Simulation summary

With PET-OMAD-S (machine-learned potential), we obtain for Ta2Nb4MoW5 (space group I4/mmm, #139) a highest Γ-point phonon frequency of the simulation cell of 236.7 cm^-1 and a formation energy referenced to the P4/mmm phases of TaNb2Mo3 and TaNb2W3 of 0.412 meV per atom.

Calculations on LiZn2GaS4 (space group I-42m, #121) with DFT (r2SCAN) yield a volume per atom of 19.7 Å^3/atom.